{"compound": "tetragonal Hf2TaFe", "space_group": "P4/mmm", "method": "DFT-r2SCAN", "interband ε2 (3 eV)": 17, "interband ε2 (5 eV)": 12}
{"compound": "rhombohedral KZrS2", "space_group": "R-3m", "method": "DFT-r2SCAN", "interband ε2 (0.5 eV)": 0.01, "interband ε2 (0.75 eV)": 0.14, "interband ε2 (1 eV)": 0.36, "interband ε2 (1.25 eV)": 0.44, "interband ε2 (1.5 eV)": 0.39, "interband ε2 (2 eV)": 0.35}
{"compound": "monoclinic GeAsTe3", "space_group": "P2_1/m", "method": "r2SCAN+rVV10", "interband ε2 (0.5 eV)": 29, "interband ε2 (0.75 eV)": 25, "interband ε2 (1 eV)": 18, "interband ε2 (1.25 eV)": 19, "interband ε2 (1.5 eV)": 22, "interband ε2 (2 eV)": 30}
{"compound": "tetragonal MgZrPd2Ag2In2", "space_group": "P-4m2", "method": "DFT-r2SCAN", "interband ε2 (3 eV)": 17, "interband ε2 (5 eV)": 6.8}
{"compound": "tetragonal CaIr2Al9", "space_group": "I4_1/amd", "method": "DFT-r2SCAN", "interband ε2 (3 eV)": 18, "interband ε2 (5 eV)": 11}
{"compound": "C2H12FeN10O6", "space_group": "P-1", "method": "r2SCAN+rVV10", "interband ε2 (3 eV)": 2.9, "interband ε2 (5 eV)": 0.66}
{"compound": "tetragonal Y2In2Al", "space_group": "P4/mbm", "method": "DFT-r2SCAN", "interband ε2 (3 eV)": 12, "interband ε2 (5 eV)": 7.1}
{"compound": "tetragonal SrGaN", "space_group": "P4/nmm", "method": "DFT-r2SCAN", "interband ε2 (3 eV)": 5.0, "interband ε2 (5 eV)": 7.2}
{"compound": "Ac4B4Br5", "space_group": "C2/m", "method": "r2SCAN+rVV10", "interband ε2 (3 eV)": 5.5, "interband ε2 (5 eV)": 3.1}
{"compound": "Mg5Pd4Zn4", "space_group": "I4/m", "method": "DFT-r2SCAN", "interband ε2 (3 eV)": 6.8, "interband ε2 (5 eV)": 3.7}
{"compound": "orthorhombic BaCuGe", "space_group": "Pnma", "method": "DFT-r2SCAN", "interband ε2 (0.5 eV)": 14, "interband ε2 (0.75 eV)": 14, "interband ε2 (1 eV)": 19, "interband ε2 (1.25 eV)": 13, "interband ε2 (1.5 eV)": 12, "interband ε2 (2 eV)": 13}
{"compound": "orthorhombic Ba2AuAs3", "space_group": "Fmmm", "method": "r2SCAN+rVV10", "interband ε2 (3 eV)": 11, "interband ε2 (5 eV)": 6.4}
{"compound": "tetragonal Ta3RhPt2", "space_group": "P4/mmm", "method": "DFT-r2SCAN", "interband ε2 (3 eV)": 13, "interband ε2 (5 eV)": 13}
{"compound": "tetragonal HfMnGe", "space_group": "I4/mmm", "method": "DFT-r2SCAN", "interband ε2 (3 eV)": 15, "interband ε2 (5 eV)": 10}
{"compound": "tetragonal La2Rh4PtSn3", "space_group": "P-4m2", "method": "DFT-r2SCAN", "interband ε2 (0.5 eV)": 70, "interband ε2 (0.75 eV)": 38, "interband ε2 (1 eV)": 37, "interband ε2 (1.25 eV)": 30, "interband ε2 (1.5 eV)": 25, "interband ε2 (2 eV)": 17}
{"compound": "rhombohedral PdPt2Ag", "space_group": "R-3m", "method": "DFT-r2SCAN", "interband ε2 (3 eV)": 11, "interband ε2 (5 eV)": 4.9}
{"compound": "monoclinic Y2Sc2BCl5", "space_group": "C2/m", "method": "DFT-r2SCAN", "interband ε2 (0.5 eV)": 3.4, "interband ε2 (0.75 eV)": 0.99, "interband ε2 (1 eV)": 0.69, "interband ε2 (1.25 eV)": 1.0, "interband ε2 (1.5 eV)": 3.5, "interband ε2 (2 eV)": 6.9}
{"compound": "orthorhombic Sc3RuB7", "space_group": "Cmcm", "method": "DFT-r2SCAN", "interband ε2 (0.5 eV)": 18, "interband ε2 (0.75 eV)": 29, "interband ε2 (1 eV)": 27, "interband ε2 (1.25 eV)": 21, "interband ε2 (1.5 eV)": 19, "interband ε2 (2 eV)": 15}
{"compound": "PdAgAu6", "space_group": "Amm2", "method": "DFT-r2SCAN", "interband ε2 (3 eV)": 8.8, "interband ε2 (5 eV)": 4.8}
{"compound": "tetragonal Ca2Ni4SnSb3", "space_group": "P-4m2", "method": "DFT-r2SCAN", "interband ε2 (0.5 eV)": 53, "interband ε2 (0.75 eV)": 28, "interband ε2 (1 eV)": 22, "interband ε2 (1.25 eV)": 19, "interband ε2 (1.5 eV)": 12, "interband ε2 (2 eV)": 9.1}
{"compound": "tetragonal LaGa6", "space_group": "P4/nbm", "method": "DFT-r2SCAN", "interband ε2 (0.5 eV)": 38, "interband ε2 (0.75 eV)": 54, "interband ε2 (1 eV)": 54, "interband ε2 (1.25 eV)": 39, "interband ε2 (1.5 eV)": 35, "interband ε2 (2 eV)": 33}
{"compound": "inverse Heusler Fe2MnGa", "method": "DFT-r2SCAN", "interband ε2 (0.5 eV)": 38, "interband ε2 (0.75 eV)": 31, "interband ε2 (1 eV)": 21, "interband ε2 (1.25 eV)": 17, "interband ε2 (1.5 eV)": 17, "interband ε2 (2 eV)": 15}
{"compound": "monoclinic Ba6GaBr5", "space_group": "C2/m", "method": "r2SCAN+rVV10", "interband ε2 (3 eV)": 2.5, "interband ε2 (5 eV)": 1.6}
{"compound": "tetragonal ErFe2Ge2", "space_group": "I4/mmm", "method": "DFT-r2SCAN", "interband ε2 (0.5 eV)": 28, "interband ε2 (0.75 eV)": 27, "interband ε2 (1 eV)": 28, "interband ε2 (1.25 eV)": 25, "interband ε2 (1.5 eV)": 24, "interband ε2 (2 eV)": 15}